* amorphous InGaZnO4, O atom (bonded to 1 Ga and 3 Zn at 1.87 to 2.03 Å), defect-free, quenched sample 8: HSE06 on r2SCAN geometries (remark: such values missed their lab check; a learned potential made the glass) oxygen-17 quadrupolar coupling C_Q -2.75 MHz